DFT results

intermetallic AgNiZn2 [#123] by PBEsol => average DOS within approximately ±0.2 eV of the Fermi level 0.446 states/eV per atom, average band velocity magnitude at EF 6.457 10⁵ m/s, G_VRH 41.22 GPa, Hill Young's modulus EH 112.6 GPa, elastic stiffness coefficient c11 180.1 GPa, elastic stiffness coefficient c12 103.8 GPa
Ta2Zr2GeSi [#99] by optPBE-vdW => average DOS within approximately ±0.2 eV of the Fermi level 0.685 states/eV per atom